First-principles data

low-density amorphous InGaZnO<sub>4</sub> (5.53 g/cm³), nearest metal to an H on metal at an O vacancy holding two H (charge +2)
functional: LAK ΔSCF on r2SCAN geometries
remark: not checked against measurements; a learned potential made the glass; some sites include a lasting rearrangement of the glass
Ga 2p XPS BE shift variability between sites where the probed atom is Ga (1 SD, n = 4): 0.27 eV